Formula  Theory  Interfacial energy σ [J m-2]
PtIn$_{2}$/SiGe (110) metal-semiconductor junction  r2SCAN  0.85